According to HSE, Mn2BiSb3 in Fmm2 (remark: doubtful: it includes the strain energy of another functional's geometry) has an energy of formation of 0.02 eV per atom.
According to HSE, CuAg3Zn2Si2S8 in P1 has a calculated smallest direct gap of 2.566 eV.
According to WC, FeNiSn in F-43m has a density of states within about 0.2 eV of the Fermi level of 1.707 states/eV per atom, a mean Fermi velocity of 1.766 10⁵ m/s, a spin polarisation near the Fermi level of -76.05 % and a largest spin moment on one atom of 2.822 μB.
At the r²SCAN level, YSc2AlN4 in C2/m (-1% biaxial strain in the (010) plane) shows a mean electron mass of 0.31 electron masses.
At the MACE-MPA-0 (machine-learned potential) level, Ca3Al3Sn2TaO14 in P321 shows a volume of 13.3 Å³ per atom.
According to r²SCAN, Sb2O2Te in I4/mmm has a density of states within about 0.2 eV of the Fermi level of 0.075 states/eV per atom.
According to PET-OMat-S (machine-learned potential), Y2Al3Si2 in C2/m has a bulk modulus of 82 GPa.
According to SevenNet-l3i5 (machine-learned potential), Mg2AgO6Cl in R3 (remark: doubtful: it relaxed to a cell whose proportions differ from the given one's by over 8%) has a volume of 16.0 Å³ per atom.
According to MACE-MPA-0 (machine-learned potential), TiSi2O6 in C2 has a volume of 15.2 Å³ per atom.
As measured, Cu3AsSe4 (I-42m) has a formation enthalpy of -157.2 kJ/mol (298 K, EMF). At the GGA-PBEsol level, Cu3AsSe4 in Pc shows an energy of formation of -0.09 eV per atom.
According to GGA-PBEsol, CaCo3SiGe3O12 in R-3 has an elastic constant C44 of 84.57 GPa, a largest spin moment on one atom of 2.477 μB, a Poisson's ratio (Hill average) of 0.298, a longitudinal speed of sound in a polycrystal of 7.890 km/s, a transverse speed of sound in a polycrystal of 4.234 km/s and an elastic Debye temperature of 669.0 K.
According to PET-OMat-S (machine-learned potential), Zr3TiSe8 in Immm has an energy of formation of -1.13 eV per atom.
At the GGA-PBEsol level, Hg2RhAl3 in R-3m (at 10 GPa) shows an elastic constant C33 of 333.2 GPa, an elastic constant C44 of 55.18 GPa, a Poisson's ratio (Hill average) of 0.356, a longitudinal speed of sound in a polycrystal of 4.575 km/s, a transverse speed of sound in a polycrystal of 2.163 km/s and an elastic Debye temperature of 288.1 K.
According to r²SCAN, Pt4CuAl3 in P2/m has a volume of 14.1 Å³ per atom.
At the OFR2 level, Al3Ga4N4P3 in Imm2 (remark: doubtful: the gap is so narrow that the bands may be crossed or inverted) shows a calculated smallest direct gap of 0.137 eV.
According to MACE-MPA-0 (machine-learned potential), Si5C2Ge3 in R3m has a volume of 16.7 Å³ per atom.